Calculated properties

| formula | space group | case | functional | result |
|---|---|---|---|---|
| C4N5S3 | P-1 | -2% uniaxial strain along [010] | r²SCAN+D3(BJ) | longest distance from S to its first shell of neighbours 1.726 Å |
| C10H8N2S2 | P2_1/c | under 1 GPa | HSE06+D3 | longest distance from S to its first shell of neighbours 1.736 Å; change in volume -7.307 % |
| LaPS | Pnma | +1.5% [100] uniaxial strain | HSE06 | longest distance from S to its first shell of neighbours 3.036 Å; mean transverse strain -0.291 % |
| S6Se2Sn3Ti | C2 | (100) in-plane biaxial strain of -0.8% | r²SCAN | longest distance from S to its first shell of neighbours 2.628 Å; strain normal to the (100) plane 0.755 % |